Simulation summary

We ran GGA-PBEsol on a thin film exposing the (101) face of CuInSn (~11 Å thick ({111} of the parent cubic lattice), outermost In replaced by Bi) and found that its mean distance to the nearest neighbour is 2.722 Å, its height between the outermost atoms is 9.391 Å and its distance from a replaced site to the nearest atom of the rest of the film is 2.793 Å.
We ran r²SCAN on the (100) facet of ordered GaAs0.5Sb0.5 (P2_1, No. 4) (7.6 Å thin film) and found that its mean distance to the nearest neighbour is 2.572 Å, its distance between the film's outermost nuclei is 6.903 Å and its shortest distance between two atoms is 2.485 Å.
When the (100) facet of Au4Ag3In2 (C2/m, No. 12) (8.8 Å thin film) is calculated with r²SCAN, the mean distance to the nearest neighbour is 2.816 Å, the distance between the film's outermost nuclei is 7.504 Å and the shortest distance between two atoms is 2.760 Å.
We ran GGA-PBEsol on a (010) film of MgCoGa2 (about 7 Å thick (on the ordered crystal's own axes), with Sn for the outermost Ga) and found that its mean distance to the nearest neighbour is 2.446 Å, its height between the outermost atoms is 7.418 Å and its distance from a replaced site to the nearest atom of the rest of the film is 2.482 Å.
When the (110) facet of zircon-type ScVO4 (12.0 Å thin film) is calculated with HSE, the mean distance to the nearest neighbour is 1.762 Å, the distance between the film's outermost nuclei is 11.48 Å and the shortest distance between two atoms is 1.677 Å.
We ran HSE on the (10-10) facet of LiOsF6 (R-3, No. 148) (4.6 Å thin film) and found that its mean distance to the nearest neighbour is 1.879 Å, its distance between the film's outermost nuclei is 6.743 Å and its shortest distance between two atoms is 1.837 Å.
We ran r²SCAN on the (001) surface of AuSn3Sb (P21/c) (11.9 Å film) and found that its mean distance to the nearest neighbour is 2.865 Å, its distance between the film's outermost nuclei is 10.50 Å and its shortest distance between two atoms is 2.769 Å.
When the (100) surface of Fe2B (I4/mcm) (7.5 Å film) is calculated with GGA-PBEsol, the mean distance to the nearest neighbour is 2.083 Å, the distance between the film's outermost nuclei is 6.472 Å and the shortest distance between two atoms is 2.078 Å.
When the (100) facet of IrB (Pnma, No. 62) (11.5 Å thin film) is calculated with GGA-PBEsol, the mean distance to the nearest neighbour is 2.087 Å, the distance between the film's outermost nuclei is 10.02 Å and the shortest distance between two atoms is 2.037 Å.
We ran GGA-PBEsol on a thin film exposing the (11-20) face of BaSr2Cu (about 9 Å thick, orientation given in the ordered crystal's axes, with calcium in place of the outermost barium) and found that its mean distance to the nearest neighbour is 3.217 Å, its height between the outermost atoms is 6.721 Å and its distance from a replaced site to the nearest atom of the rest of the film is 3.900 Å.
We ran r²SCAN on the (100) surface of Ga2BN3 (Imm2) (4.4 Å film) and found that its mean distance to the nearest neighbour is 1.638 Å, its distance between the film's outermost nuclei is 3.042 Å and its shortest distance between two atoms is 1.446 Å.
We ran GGA-PBEsol on the (110) surface of FeCo2Ni (P4mm) (3.5 Å film) and found that its mean distance to the nearest neighbour is 2.358 Å, its distance between the film's outermost nuclei is 1.788 Å and its shortest distance between two atoms is 2.318 Å.
We ran r²SCAN on the (110) facet of La2PdGa (P4/mmm, No. 123) (7.7 Å thin film) and found that its mean distance to the nearest neighbour is 3.112 Å, its distance between the film's outermost nuclei is 5.195 Å and its shortest distance between two atoms is 2.907 Å.
When the (0001) facet of Ta5W2 (R-3m, No. 166) (19.5 Å thin film) is calculated with r²SCAN, the mean distance to the nearest neighbour is 2.718 Å, the distance between the film's outermost nuclei is 18.21 Å and the shortest distance between two atoms is 2.603 Å.
We ran r²SCAN on the (010) facet of ordered InAs0.4Sb0.6 (Cm, No. 8) (9.0 Å thin film) and found that its mean distance to the nearest neighbour is 2.692 Å, its distance between the film's outermost nuclei is 7.583 Å and its shortest distance between two atoms is 2.621 Å.
We ran GGA-PBEsol on the (100) facet of SrLaCo (Cmcm, No. 63) (7.8 Å thin film) and found that its mean distance to the nearest neighbour is 2.747 Å, its distance between the film's outermost nuclei is 7.390 Å and its shortest distance between two atoms is 2.129 Å.
We ran GGA-PBEsol on a thin film exposing the (001) face of Au2Cu3 (approximately 15 Å thick, with Ag on the outermost Au sites) and found that its mean distance to the nearest neighbour is 2.558 Å, its height between the outermost atoms is 12.73 Å and its distance from a replaced site to the nearest atom of the rest of the film is 2.640 Å.
When a 2D sheet of V2S (P4/nmm, No. 129) (layer count 3) is calculated with r2SCAN+D3(BJ), the mean distance to the nearest neighbour is 2.404 Å, the height between the outermost atoms is 24.07 Å and the mean spacing of the layers is 8.862 Å.
When the (100) surface of Sr2In2O5 (C2/m) (19.2 Å film) is calculated with HSE, the mean distance to the nearest neighbour is 2.218 Å, the distance between the film's outermost nuclei is 17.22 Å and the shortest distance between two atoms is 2.087 Å.
We ran r²SCAN on the (110) facet of YPdGe2 (P2_1/m, No. 11) (8.6 Å thin film) and found that its mean distance to the nearest neighbour is 2.560 Å, its distance between the film's outermost nuclei is 7.392 Å and its shortest distance between two atoms is 2.411 Å.
We ran r²SCAN on the (110) facet of ScPdAuZn (F-43m, No. 216) (11.3 Å thin film) and found that its mean distance to the nearest neighbour is 2.717 Å, its distance between the film's outermost nuclei is 9.113 Å and its shortest distance between two atoms is 2.635 Å.
When the (100) facet of ZrTi4Ir (C2/m, No. 12) (4.0 Å thin film) is calculated with r²SCAN, the mean distance to the nearest neighbour is 2.599 Å, the distance between the film's outermost nuclei is 2.308 Å and the shortest distance between two atoms is 2.576 Å.
We ran r²SCAN on the (100) surface of FePt4Ni3 (I4/mmm) (5.7 Å film) and found that its mean distance to the nearest neighbour is 2.587 Å, its distance between the film's outermost nuclei is 3.876 Å and its shortest distance between two atoms is 2.559 Å.
We ran r²SCAN on the (100) surface of NiCu2Si (I-4m2) (3.6 Å film) and found that its mean distance to the nearest neighbour is 2.339 Å, its distance between the film's outermost nuclei is 2.332 Å and its shortest distance between two atoms is 2.264 Å.